At the r2SCAN+rVV10 level, Mg on B's site beside a vacancy of N in free-standing monolayer h-BN (remark: depends on the cell's size; not checked against measurements) shows a binding energy (positive if they attract) (between neutral defects) of 5.59 eV.